DFT results

PBE0 predicts that the point defect Ca_Hf in baddeleyite-type HfO2 has a metastable transition level above valence band (-1/-2) of 1.27 eV.